At the r2SCAN+rVV10 and r2SCAN level, tetragonal ZnInGaSe₄ in I4̄, no. 82 shows a largest squared electromechanical coupling factor for thickness-shear vibration of 0.9 %, a maximum effective transverse piezoelectric coefficient e31,f of 0.17 C/m² and a largest energy harvesting figure of merit e31,f²/ε of 0.31 GPa.
At the r2SCAN+SOC level, HgGa4As4Se in R3m (remark: The undoped crystal's own electrons and holes change the coefficient by 10 μV/K or more up to 10¹⁸ per cm³ at 600 K and up to 10¹⁹ at 900 K, and the second set's often at heavier doping and lower temperature too. Those values, of which some even have their sign reversed, hang on the gap, and on giving electrons and holes the same relaxation time. r2SCAN usually makes a gap too narrow. HSE06 gives these bands a gap of 0.90 eV) shows a relaxation-time-normalized electrical conductivity of the undoped crystal parallel to the a axis at room temperature of 8.5e-05 ×10¹⁸ per Ω m s, a relaxation-time-normalized electrical conductivity of the undoped crystal parallel to the a axis at 600 K of 0.026 ×10¹⁸ per Ω m s, a relaxation-time-normalized electrical conductivity of the undoped crystal parallel to the a axis at 900 K of 0.22 ×10¹⁸ per Ω m s, a conductivity-to-relaxation-time ratio (undoped, c direction, 300 K) of 6.6e-05 ×10¹⁸ per Ω m s, a conductivity-to-relaxation-time ratio (undoped, c direction, 600 K) of 0.022 ×10¹⁸ per Ω m s and a conductivity-to-relaxation-time ratio (undoped, c direction, 900 K) of 0.19 ×10¹⁸ per Ω m s.
According to DFT-r2SCAN, monoclinic calcium yttrium oxoborate (Ca₄YO(BO₃)₃) in Cm, no. 8 (remark: signs depend on the cell's orientation) has a r62 (ionic) of -0.67 pm/V, a r33 (ionic) of 0.82 pm/V, a r21 (ionic) of -0.28 pm/V, a r31 (ionic) of 0.61 pm/V, a r42 (ionic) of -0.48 pm/V and a r11 (ionic) of 0.68 pm/V.
According to DFT-r2SCAN, MoSi2-type Ti₂Pd in I4/mmm, no. 139 (at 300 K) (remark: metallic, and in good metals electrons carry most of the heat; the lattice part leaves out scattering by electrons, so may be too high) has a κe (Wiedemann–Franz, 300 K) of 47 W/m·K, a κ_lat (a axis) of 10 W/m·K, a lattice thermal conductivity along the b axis of 10 W/m·K and a c-axis lattice thermal conductivity of 8.9 W/m·K.
At the r2SCAN+SOC level, hexagonal CaGa₂P₂ in P6₃/mmc, no. 194 (remark: The undoped crystal's own electrons and holes change the coefficient by 10 μV/K or more up to 10¹⁸ per cm³ at 600 K and up to 10¹⁹ at 900 K, and the second set's often at heavier doping and lower temperature too. Those values hang on the gap, and on giving electrons and holes the same relaxation time. r2SCAN usually makes a gap too narrow. HSE06 gives these bands a gap of 0.76 eV) shows an undoped conductivity σ divided by scattering time τ at room temperature of 0.00040 ×10¹⁸ per Ω m s, an undoped conductivity σ divided by scattering time τ at 600 K of 0.089 ×10¹⁸ per Ω m s and an undoped conductivity σ divided by scattering time τ at 900 K of 0.67 ×10¹⁸ per Ω m s.
At the DFT-r2SCAN level, monoclinic CeHo₃S₆ in P2₁/m, no. 11 (at 600 K) shows a third-order force as a percentage of the second-order force for classical thermal displacements of 24, a four-phonon share of heat-carrying phonon scattering in per cent of 8 and a coherence contribution to lattice thermal conductivity in percent of 15.
According to DFT-r2SCAN, InGaTe3 in Cc has a refractive index for polarisation parallel to the b-axis of 3.024, a refractive index n for polarisation along θ = 73° from z, φ = 180° from x of 3.077 and a refractive index n for polarisation along θ = 17° from z, φ = 0° from x of 3.196.
According to HSE06+SOC, orthorhombic K₂AgBi in Cmcm, no. 63 has a thermopower S (undoped, a direction, 600 K) of -795 uV/K, a thermopower S (undoped, a direction, 900 K) of -544 uV/K, an undoped b-axis Seebeck coefficient at 600 K of -433 uV/K, an undoped b-axis Seebeck coefficient at 900 K of -289 uV/K, an undoped c-axis Seebeck coefficient at 600 K of -666 uV/K and an undoped c-axis Seebeck coefficient at 900 K of -488 uV/K.
According to r2SCAN+SOC, hexagonal ScIr₃B₄ in P6₃/m, no. 176 (remark: The undoped crystal's own electrons and holes change the coefficient by 10 μV/K or more up to 10²¹ per cm³ at 300 K, up to 10²¹ at 600 K and up to 10²¹ at 900 K, and the second set's often at heavier doping and lower temperature too. Those values hang on the overlap, and on giving electrons and holes the same relaxation time. r2SCAN can close a real gap. HSE06 gives these bands no gap) has a ni at room temperature of 3.9e+20 per cm³, a ni at 600 K of 5.1e+20 per cm³ and a ni at 900 K of 7.1e+20 per cm³.
At the DFT-HSE06 level, rhombohedral MnCr₂TiO₆ in R3, no. 146 shows a high-frequency dielectric constant of 5.29, an index of refraction of 2.30, a birefringence magnitude of 0.042, a normal-incidence reflectivity from ε∞ of 0.155 and an αel of 14.4 Å³ per formula unit.
According to r2SCAN+U, monoclinic Ge₂V₂O₇ in C2/c, no. 15 has an atomic volume of 13 Å³ per atom.
According to DFT-r2SCAN, hexagonal ScPdGe in P6̄2m, no. 189 has a high-frequency edge of the phonon DOS of 261 cm-1, a mean vibrational frequency of 162 cm-1, a TD derived from the average phonon frequency of 311 K, a largest frequency gap in the phonon band structure of 0 cm-1, a zero-point vibrational energy of 30.2 meV/atom and a specific heat at constant volume at 298 K of 0.315 J/(g K).
At the DFT-r2SCAN level, monoclinic Ba₂Cu(BO₃)₂ in C2/m, no. 12 (at 300 K) shows a v_median of heat carriers along the axis of smallest κ of 1.5 km s⁻¹ and a median lifetime of phonons carrying heat along the worst-conducting direction of 7.0 ps.
According to r2SCAN+rVV10, monoclinic Ta₂PdSe₂S₄ in C2/m, no. 12 has an atomic volume of 20 Å³ per atom.
According to DFT-r2SCAN, rhombohedral InGaO₂ in R3̄m, no. 166 has a first-neighbor distance r(Ga–O) of 2.00 angstrom and a first-neighbor distance r(In–O) of 2.26 angstrom.
At the DFT-r2SCAN level, rhombohedral CoAl₂Cr₃S₈ in R3m, no. 160 (at 300 K) shows a phononic part of the thermal conductivity of 13 W/m·K, an isotope-pure lattice thermal conductivity (LTC) of 13 W/m·K, a lattice thermal conductivity κL for 100 nm grains of 5.8 W/m·K, a lattice contribution to the thermal diffusivity of 6.2 mm²/s, a volumetric heat capacity at constant volume of 2.05 MJ/(m³ K) and a heat-capacity-weighted anharmonic linewidth-to-frequency ratio in percent of 0.73.